DFT results

MgAg2Zn (Fm-3m), r2SCAN structure by r2SCAN + Boltzmann transport with a constant mean free path (remark: this method missed its lab check) -> apparent carrier density from the size of the mean Hall coefficient at 295 K 11.2 ×10²² cm⁻³, Hall mobility at 295 K per nm of mean free path 0.632 cm²/(V s)
SnCl4 adsorbed on β-Si3N4(0001) with 6.0 NH2 and 6.0 NH per nm², coverage 0.67 per nm², intact by r2SCAN+rVV10 -> shortest bond from adsorbate Sn to surface N 2.15 Å, shortest hydrogen bond (N-H···Cl, from the surface's H to the acceptor) 2.49 Å, largest change in Sn-Cl bond length on adsorption 0.129 Å